The etch step (*N)2(*NH)SiH + HF(g) → (*N)2SiHF···*NH2 (HF adding across the Si-N back bond (to *NH)) on β-Si3N4(0001) with 6.0 NH2 and 6.0 NH per nm² (1.50 nm² cell) was studied in transition-state theory on HSE06-D3(BJ)//r2SCAN+rVV10 (remark: r2SCAN+rVV10 missed its lab check on barriers; a higher saddle may lie on the way), where its log₁₀ of the barrier-crossing rate (s⁻¹ per free site) from the gas phase at 250 °C and 1 Torr equals -3.2, its log₁₀ of the barrier-crossing rate (s⁻¹ per free site) from the gas phase at 600 °C and 1 Torr equals -0.9, its decadic logarithm of the barrier-crossing rate constant in s⁻¹ from the adsorbed state at 25 °C equals -9.0, its decadic logarithm of the barrier-crossing rate constant in s⁻¹ from the adsorbed state at 250 °C equals 0.2 and its decadic logarithm of the barrier-crossing rate constant in s⁻¹ from the adsorbed state at 600 °C equals 5.1.
the reaction SiHBr2* → SiBr2* + H* on Si-terminated ZrSi2(021) (axes c < a < b) was studied in harmonic transition-state theory on rev-vdW-DF2 (remark: this method missed its lab check on barriers), where its log10 of the rate constant of the forward reaction in s⁻¹ at 200 °C equals 10.4, its log10 of the rate constant of the forward reaction in s⁻¹ at 300 °C equals 10.9, its log10 of the rate constant of the forward reaction in s⁻¹ at 400 °C equals 11.3 and its log10 of the backward rate constant in site⁻¹ s⁻¹ at 300 °C and unit coverages equals 6.9.
Within r2SCAN meta-GGA, W on the Ge site (WGe) in zinc blende Ge0.5Si0.5 (remark: the spin is unsure) is found to have a N_unpaired (q = 0) of 2, a N_unpaired (q = -1) of 1, a N_unpaired (q = -2) of 0.0, a μ_W in the PAW sphere at defect charge state q = 0 of 1.52 μ_B and a μ_W in the PAW sphere at defect charge state q = -1 of 0.76 μ_B.
Within PW6B95-D3(BJ)//ωB97X-D3(BJ), the vapor-phase reaction between Cu(dmap)2 and a free H atom that yields Cu(CH3N(CH2)CH2CH(CH3)O)(dmap) and H2 (dmap: 1-dimethylamino-2-propoxide) (remark: the same calculation in ωB97M-V missed its lab check on activation energies; spin-contaminated) is found to have an activation enthalpy at 298 K relative to the separated reactants on the singlet surface of 11.1 kJ mol⁻¹.
An Al atom (bonded to 5 O at 1.76 to 2.00 Å; 2.2 Å from the defect's centre; 4.0 Å into the amorphous Al2O3 from the electrode's outer plane) at an O vacancy (3.9 Å into the amorphous Al2O3 from the electrode's outer plane) in a stack of amorphous Al2O3 between TiN(001) electrodes with 5.2 more O per nm² was studied in PBEsol ΔSCF on r2SCAN geometries (remark: atoms' shifts narrowly missed their lab check; one small model of the interface; the stack has a lower, rebuilt form; the frozen core made Al's shifts 12% off in test molecules), where its Al 2p binding energy shift with respect to the same atom without the defect equals 0.33 eV, its initial-state contribution to the Al 2p core-level shift relative to the same atom without the defect equals 0.36 eV and its contribution of final-state screening to the aluminum 2p XPS shift compared with the same atom without the defect equals -0.03 eV.
Within r2SCAN ΔSCF on r2SCAN+rVV10 geometries, a C atom (bonded to 3 H and C) of intact adsorbed EtSH on clean Si(100)-p(2×2) surface with asymmetric dimers (coverage 0.85 × 10¹⁴ cm⁻²) (remark: not checked against measurements; at best metastable, as a reacted form is lower) is found to have a C 1s binding energy shift relative to C bonded to 3 H and C in gas-phase ethanethiol of -0.40 eV, an initial-state part of the C 1s shift (relative to C bonded to 3 H and C in gaseous EtSH) of 1.22 eV and a final-state (screening) part of the C 1s shift (relative to C bonded to 3 H and C in gaseous EtSH) of -1.62 eV.
The reaction O-AlMe(OiPr)* + O3 → O-Al(OiPr)(OOOMe)* (oxidant's insertion; following O-H* + AlMe2(OiPr) → O-AlMe(OiPr)* + CH4; the grafted Al is bonded to one O and one OH of the surface) on hydroxylated α-cristobalite SiO2(101) with 4.9 single silanols per nm² (in-plane supercell area 1.63 nm²) was studied in r2SCAN+rVV10 (remark: not checked against measurements; a barrierless path may exist; a lower path may exist; one determinant describes ozone poorly), where its ΔE‡ (from the adsorbed state) equals 0.07 eV, its transition state energy with respect to the isolated reactants equals -0.25 eV, its activation energy for the back reaction equals 3.25 eV and its E_a,overall (largest energy increase from any state to a later one) equals 0.07 eV.
Within DFT (PBEsol), lutetium and tantalum co-doped Hf0.5Zr0.5O2, antipolar orthorhombic phase (Pbca), at 3.12% and 3.12% of cation sites, respectively (stress-free, Hf15Zr15LuTaO64 SQS supercell, one configuration) (remark: not checked against measurements) is found to have a calculated band-gap energy (counting any defect levels) of 3.70 eV.
Within ωB97M-V/SMD//B3LYP-D4, the cleavage of the Si–N bond of the silicon nitride cluster model Si(NHSiH3)2F-NHSiH3 by HCl in aqueous solution (3 additional explicit water molecules, 1 M preassociated etchant, associative pathway) (remark: this method missed its lab check) is found to have a free energy of the pre-reaction complex with respect to the isolated reactants at 25 °C of 26.7 kJ mol⁻¹, a relative Gibbs energy of TS1 (Si-Cl formation, 25 °C, separated reactants taken as zero) of 32.0 kJ mol⁻¹, a free energy ΔG of the reaction intermediate referenced to infinitely separated reactants (adduct, 25 °C) of 22.7 kJ mol⁻¹, a ΔG_TS2 relative to the free reactants (Si-N breaking, T = 25 °C) of 48.3 kJ mol⁻¹ and a ΔG of the product complex vs. separated reactants (25 °C) of 4.2 kJ mol⁻¹.
Within ωB97M-V//ωB97X-D3(BJ), the gas-phase abstraction Ni(tmeda)Cl2 + OH → Ni(CH3N(CH3)CH2CHN(CH3)CH3)Cl2 + H2O (tmeda: tetramethylethylenediamine) (remark: this method missed its lab check on transition metals' reaction enthalpies; spin-contaminated) is found to have an enthalpy of reaction at 298 K of -114.5 kJ mol⁻¹, a Gibbs free energy change for the reaction at 100 °C and 1 bar of -122.9 kJ mol⁻¹, a Gibbs free energy change for the reaction at 200 °C and 1 bar of -124.8 kJ mol⁻¹, a Gibbs free energy change for the reaction at 300 °C and 1 bar of -126.6 kJ mol⁻¹ and a Gibbs free energy change for the reaction at 400 °C and 1 bar of -128.3 kJ mol⁻¹.
Substitutional Li on the Ru site at the maximum of the generalized stacking fault energy (GSFE) curve for 1/3[1-100] slip on the (0001) plane in hexagonal Ru (P63/mmc, no. 194) was studied in r2SCAN meta-GGA (remark: not checked against measurements; the reference site may not be converged), where its segregation energy at the site closest to the fault plane (negative = bound) equals -0.576 eV and its change in fault energy per 1% of sites, estimated for a dilute random solid solution equals -24.6 mJ/m².
the reaction AlH(Cp)* → Al(Cp)* + H* on Al-terminated RuAl(100) was studied in RPBE//rev-vdW-DF2 (remark: this method puts whole depositions too far uphill), where its reaction energy at infinite separation of the adsorbed species equals 0.25 eV.